DFT results

compound	symmetry	case	method	result
stannite Cu2ZnSiTe4	I-42m, no. 121	temperature: 600 K	r2SCAN+rVV10	lattice thermal conductivity (a) 4.3 W/(m K); lattice thermal conductivity (b) 4.3 W/(m K); lattice thermal conductivity (c) 3.5 W/(m K)
tetragonal lanthanum oxide fluoride	P4/nmm, no. 129	temperature: 600 K	DFT-r2SCAN	lattice thermal conductivity 3.6 W/(m K); isotopically pure lattice thermal conductivity 3.6 W/(m K); lattice thermal conductivity in 100 nm grains 2.9 W/(m K); lattice thermal diffusivity 1.4 mm²/s; isochoric heat capacity 2.47 MJ/(m³ K); heat capacity weighted anharmonic linewidth percent of frequency 5.5